Computed values

Task: estimate the BLYP result for rock-salt thulium(II) telluride (Fm-3m, #225) (explicit 4f valence electrons).
Answer: lattice parameter a 6.456 Å
In the lab, it shows a = 6.354 Å (rocksalt).

Task: estimate the optB88-vdW result for La3CuGeSe7 (P63, #173).
Answer: lattice parameter a 10.769 Å and lattice parameter c 6.194 Å
When La3CuGeSe7 (P63) is measured, a = 10.725 Å (hexagonal).